DFT results

rev-vdW-DF2 run on the reaction AlCl3* → AlCl2* + Cl* on Al-terminated RuAl(100) precovered with 11.2 CO per nm², 1.07 nm² cell (remark: the saddle has no imaginary mode on a rigid slab; the layer rearranges into a higher form than its reference, and a lower one may exist) finished: Al-Cl bond length in the transition state (breaking bond) = 3.44 Å, ZPE correction to the forward barrier = 0.02 eV
rev-vdW-DF2 run on dissociative loss of Cl from Al(N(CH₃)₂)2Cl* to Al(N(CH₃)₂)2* + Cl* on Al-terminated ZrAl₃(110) of D0₂₃ type finished: Al-Cl bond length in the transition state (breaking bond) = 3.02 Å, imaginary frequency of the transition state (magnitude, rigid slab) = 83 cm⁻¹, q_Bader(ads) at the TS = -1.46 e, ZPE correction to the forward barrier = -0.03 eV
rev-vdW-DF2 run on reaction Al(hfac)Cl* → Al(hfac)* + Cl* on Al/Cu-terminated θ-CuAl2(101), hfac: hexafluoroacetylacetonate finished: Al-Cl bond length in the transition state (breaking bond) = 3.40 Å, imaginary frequency of the transition state (magnitude, rigid slab) = 54 cm⁻¹, q_Bader(ads) at the TS = -1.38 e, ZPE correction to the forward barrier = -0.02 eV
rev-vdW-DF2 run on the reaction Al(CH3)2Cl* → Al(CH3)2* + Cl* on Al/Ir-terminated IrAl(110) precovered with 2.9 CH2CHCH2 per nm², 1.02 nm² cell (remark: the layer rearranges into a higher form than its reference, and a lower one may exist) finished: Al-Cl bond length in the transition state (breaking bond) = 2.76 Å, imaginary frequency of the transition state (magnitude, rigid slab) = 74 cm⁻¹, q_Bader(ads) at the TS = 0.24 e, ZPE correction to the forward barrier = -0.02 eV
rev-vdW-DF2 run on Al(CH₃)₂Cl* → Al(CH₃)₂* + Cl* reaction on dmap-precovered (2.4 dmap/nm²) NiAl(110) with Al/Ni termination, 1.64 nm² cell, dmap: 1-dimethylamino-2-propoxide (remark: the layer has a lower arrangement that the search missed) finished: Al-Cl bond length in the transition state (breaking bond) = 3.20 Å, imaginary frequency of the transition state (magnitude, rigid slab) = 37 cm⁻¹, q_Bader(ads) at the TS = -0.27 e, ZPE correction to the forward barrier = -0.01 eV